Computed values

## monoclinic ordered In0.5Ga0.5As (space group Cm)
DFT (PBE) results
cell volume per atom: 26.7 Å^3/atom

## tetragonal SnZn3Te4 (space group P4/mmm), at 2 GPa
MACE-MPA-0 (machine-learned potential) results
cell volume per atom: 25.3 Å^3/atom